{"formula": "ordered Zr0.5Ti0.5O2", "sg": "No. 13", "xc": "r²SCAN", "formation energy [eV per atom]": -3.53, "expt.": "ZrTiO4 (Pbcn): formation enthalpy -2024.1 kJ/mol (298 K)"}
{"formula": "CuPt-ordered InGaAs2", "sg": "R3m", "xc": "r²SCAN", "formation energy [eV per atom]": -0.39}
{"formula": "zirconium tin oxide (Zr2SnO5)", "sg": "No. 29", "xc": "HSE06", "formation energy [eV per atom]": -2.97}
{"formula": "rubidium gallium oxide (RbGa3O5)", "sg": "No. 167", "xc": "r²SCAN", "formation energy [eV per atom]": -2.00}
{"formula": "Bi1 Ge1 Ti1", "sg": "No. 129", "xc": "r²SCAN", "formation energy [eV per atom]": -0.27}
{"formula": "BaSr2Ca2Si2N6", "sg": "C2/c", "xc": "r²SCAN", "formation energy [eV per atom]": -1.25}
{"formula": "In2SeS2", "sg": "Cm", "xc": "r²SCAN", "formation energy [eV per atom]": -0.71}
{"formula": "nickel zinc antimonide (NiZnSb)", "sg": "No. 129", "xc": "r²SCAN", "formation energy [eV per atom]": -0.19}
{"formula": "Ta3In3C2", "sg": "P-3m1", "xc": "r²SCAN", "formation energy [eV per atom]": -0.40}
{"formula": "As1 B6 N4", "sg": "No. 147", "xc": "r²SCAN", "formation energy [eV per atom]": -0.92}
{"formula": "Cl1 Se1 Zn1", "sg": "No. 2", "xc": "r2SCAN+rVV10", "formation energy [eV per atom]": -0.87}
{"formula": "scandium iron germanide (ScFeGe2)", "sg": "No. 55", "xc": "r²SCAN", "formation energy [eV per atom]": -0.48}